CdZnGe2As4 (I-4) by r²SCAN -> conduction-band effective mass parallel to the ab plane 0.038 mₑ, electron effective mass me* along the c direction 0.033 mₑ